Calculated properties

clean surface of amorphous Al2O3, reaction Al(HCOO)3* + 3 H* (on O) → Al vacancy holding 3 H + Al(HCOO)3(g) at a top Al atom (originally bonded to 3 O), 1.11 nm² surface cell
functional: rev-vdW-DF2//r²SCAN+rVV10
remark: not checked against measurements; one patch of a glass that a learned potential made
etch product desorption energy: 3.77 eV

bare amorphous HfO2, reaction Hf(HCOO)4* + 4 H* (on O) → Hf vacancy holding 4 H + Hf(HCOO)4(g) at a top Hf atom (originally bonded to 5 O), 1.19 nm² cell
functional: HSE06-D3(BJ)//r²SCAN+rVV10
remark: not checked against measurements; a state may be metastable; one patch of a glass that a learned potential made
etch product desorption energy: 3.85 eV

amorphous AlF3, reaction Al(CH3)2* + F* → Al vacancy + AlF(CH3)2(g) at a top Al atom (originally bonded to 5 F), 1.39 nm² cell
functional: HSE06-D3(BJ)//r²SCAN+rVV10
remark: not checked against measurements; a state may be metastable; one site of one small amorphous model
etch product desorption energy: 2.81 eV